DFT results

Crystal & Space group & Method & Volume [Å³ per atom] \\
\hline
trigonal Au₂Ga₂LaSr & #164 & MACE-MPA-0 (machine-learned potential) & 24.9 \\
tetragonal Ag₃Au₂Sc₂Zn & #115 & r2SCAN & 17.7 \\